DFT results

Within DFT (r2SCAN), the Σ3 (22-1)/(001)[1-10] asymmetric tilt grain boundary in fcc Cu (tensile test normal to the boundary, 0 K, zero in-plane strain, 42-site bicrystal, min. width 2.5 Å, GB separation 13 Å, 450 eV cutoff, strain defined on the clean bicrystal length) is found to have a maximally elongated Cu–Cu bond length at maximum stress of 4.04 angstrom, a radius of the largest void at peak stress, measured to the nearest nucleus of 1.9 angstrom and a largest lateral slip between neighbouring atoms at the highest stress of 0.4 angstrom.